Simulation summary

We ran RPBE//rev-vdW-DF2 on the elementary step BH₂Cl* + * → BH₂* + Cl* on Ru(0001) (remark: not checked against measurements) and found that its reaction energy at infinite separation of the adsorbed species is -0.30 eV.
When the reaction [S]* + Mo(CO)6 → [S]Mo(CO)5* + CO at a full inhibitor layer of hexanethiol (bound by HexSH → C6H13* + S* + ½ H2; 2.6 per nm²) on clean (110) surface of molybdenum (1.54 nm² cell) is calculated with r2SCAN+rVV10 (remark: not checked against measurements), the energy of the adsorbed products relative to the separated reactants is 0.32 eV.